Computed values

Compound; Space group; Case; Method; Result
spinel zinc gallate; -; neutral O vacancy (V_O); DFT (PBEsol); change of the net moment by a vacancy 0.00 μB
trigonal InSnSe₃; P-31m; -; r2SCAN+rVV10; formation energy -0.48 eV/atom